Simulation summary

Q: What does DFT (r2SCAN) give for cubic InAl3As4 (space group P-43m, #215)?
A: The Fröhlich binding energy for holes is 14 meV and the electron Fröhlich polaron binding energy is 13 meV.

Task: estimate the DFT (r2SCAN) result for orthorhombic Ag2PSe4 (space group Cmcm, #63).
Answer: average on-site force constant of Ag 40 N/m, average on-site force constant of P 233 N/m and average on-site force constant of Se 100 N/m